* orthorhombic LuMg5Pd3Zn3 (Imm2, no. 44): PET-OMat-S (machine-learned potential) (remark: without LO-TO splitting) highest-frequency Γ mode without LO–TO splitting 258 1/cm
* BaNb2O6 (C2/m), -2.4% uniaxial strain along [001], other dimensions held: PBEsol (remark: without LO-TO splitting) highest-frequency Γ mode without LO–TO splitting 842 1/cm